With HSE06, we obtain for monoclinic Cd₂Zn₆SeSTe₆ (space group Cm) a mixing enthalpy with respect to R3m CdZn₃SeTe₃ and R3m CdZn₃STe₃ of -0.153 meV per atom.